Simulation summary

Ba3SrSnS5 (space group #8) | PBEsol | cell volume per atom 29.5 Å3/atom
Ti5WGe2Si2 (space group #65) | r²SCAN | cell volume per atom 15.3 Å3/atom
Au2Ga2Sn (space group #194) | PBEsol | cell volume per atom 20.1 Å3/atom
V8CrW3 (space group #12) | r²SCAN | cell volume per atom 13.8 Å3/atom